* MoHf<sub>3</sub>N<sub>3</sub> (R3m): PET-MAD-S 1.6 (machine-learned potential) elastic stiffness coefficient c<sub>44</sub> 100.7 GPa, ν<sub>VRH</sub> 0.294, longitudinal wave velocity of the polycrystalline aggregate 5.146 km s⁻¹, aggregate shear-wave velocity V<sub>S</sub> 2.780 km s⁻¹, Debye temperature derived from elastic moduli 397.1 K
* KRbCs<sub>4</sub>Sb<sub>2</sub> (P-6m2): PET-MAD-S 1.6 (machine-learned potential) elastic stiffness coefficient c<sub>44</sub> 5.83 GPa, ν<sub>VRH</sub> 0.207, longitudinal wave velocity of the polycrystalline aggregate 2.385 km s⁻¹, aggregate shear-wave velocity V<sub>S</sub> 1.450 km s⁻¹, Debye temperature derived from elastic moduli 127.2 K
* HgCdSe<sub>2</sub> (P-4m2): PBEsol elastic stiffness coefficient c<sub>44</sub> 21.86 GPa, ν<sub>VRH</sub> 0.372, longitudinal wave velocity of the polycrystalline aggregate 3.231 km s⁻¹, aggregate shear-wave velocity V<sub>S</sub> 1.460 km s⁻¹, Debye temperature derived from elastic moduli 160.3 K
* Ni<sub>2</sub>PtCoMn<sub>2</sub> (P4mm): PET-OMat-S (machine-learned potential) elastic stiffness coefficient c<sub>44</sub> 112.4 GPa, ν<sub>VRH</sub> 0.390
* ZnSiO<sub>3</sub> (zinc metasilicate) (R3c): rigid-ion Morse (force field) elastic stiffness coefficient c<sub>44</sub> 50.51 GPa, ν<sub>VRH</sub> 0.326, longitudinal wave velocity of the polycrystalline aggregate 7.386 km s⁻¹, aggregate shear-wave velocity V<sub>S</sub> 3.756 km s⁻¹, Debye temperature derived from elastic moduli 605.8 K
* Cu<sub>11</sub>Ir (P-62m): SevenNet-l3i5 (machine-learned potential) elastic stiffness coefficient c<sub>44</sub> 39.53 GPa, ν<sub>VRH</sub> 0.381, longitudinal wave velocity of the polycrystalline aggregate 4.701 km s⁻¹, aggregate shear-wave velocity V<sub>S</sub> 2.062 km s⁻¹, Debye temperature derived from elastic moduli 301.2 K
* RhCo2Pt2Al5 (P4/mmm): HSE06 (remark: doubtful) elastic stiffness coefficient c<sub>44</sub> 109.8 GPa, ν<sub>VRH</sub> 0.298, longitudinal wave velocity of the polycrystalline aggregate 5.436 km s⁻¹, aggregate shear-wave velocity V<sub>S</sub> 2.917 km s⁻¹, Debye temperature derived from elastic moduli 410.4 K
* Ni<sub>5</sub>Pd<sub>3</sub> (P4/mmm): PET-OMat-S (machine-learned potential) elastic stiffness coefficient c<sub>44</sub> 107.8 GPa, ν<sub>VRH</sub> 0.330, longitudinal wave velocity of the polycrystalline aggregate 5.220 km s⁻¹, aggregate shear-wave velocity V<sub>S</sub> 2.628 km s⁻¹, Debye temperature derived from elastic moduli 377.2 K
* Pt<sub>3</sub>MoTi<sub>4</sub> (P4/mmm): EAM (force field) (remark: doubtful: it relaxed to a cell whose proportions differ from the given one's by over 8%) elastic stiffness coefficient c<sub>44</sub> 85.66 GPa, ν<sub>VRH</sub> 0.380
* CuTa (Pm-3m): LDA elastic stiffness coefficient c<sub>44</sub> 73.72 GPa, ν<sub>VRH</sub> 0.423
* MoHfCN (P3m1): PET-OMat-S (machine-learned potential) elastic stiffness coefficient c<sub>44</sub> 109.5 GPa, ν<sub>VRH</sub> 0.280, longitudinal wave velocity of the polycrystalline aggregate 6.459 km s⁻¹, aggregate shear-wave velocity V<sub>S</sub> 3.570 km s⁻¹, Debye temperature derived from elastic moduli 525.8 K
* Cu4Ag3Sn3 (P3m1): MACE-MPA-0 (machine-learned potential) elastic stiffness coefficient c<sub>44</sub> 21.99 GPa, ν<sub>VRH</sub> 0.447
* PtNi2Sn4 (R-3m): SevenNet-l3i5 (machine-learned potential) elastic stiffness coefficient c<sub>44</sub> 31.46 GPa, ν<sub>VRH</sub> 0.374, longitudinal wave velocity of the polycrystalline aggregate 3.792 km s⁻¹, aggregate shear-wave velocity V<sub>S</sub> 1.702 km s⁻¹, Debye temperature derived from elastic moduli 211.6 K
* B1 cadmium oxide, using the CaO cell parameters: optPBE-vdW elastic stiffness coefficient c<sub>44</sub> 46.57 GPa, ν<sub>VRH</sub> 0.330, longitudinal wave velocity of the polycrystalline aggregate 4.685 km s⁻¹, aggregate shear-wave velocity V<sub>S</sub> 2.359 km s⁻¹, Debye temperature derived from elastic moduli 325.6 K [observed: unstrained CdO (cubic, Fm-3m): Debye temperature 415 K]
* MgGeTeO<sub>6</sub> (P312): SevenNet-l3i5 (machine-learned potential) elastic stiffness coefficient c<sub>44</sub> 44.17 GPa, ν<sub>VRH</sub> 0.270, longitudinal wave velocity of the polycrystalline aggregate 6.098 km s⁻¹, aggregate shear-wave velocity V<sub>S</sub> 3.423 km s⁻¹, Debye temperature derived from elastic moduli 505.0 K
* HgAg<sub>3</sub>Se<sub>2</sub> (R32): SevenNet-l3i5 (machine-learned potential) (remark: doubtful: it relaxed to a cell whose proportions differ from the given one's by over 8%) elastic stiffness coefficient c<sub>44</sub> 1.32 GPa, ν<sub>VRH</sub> 0.455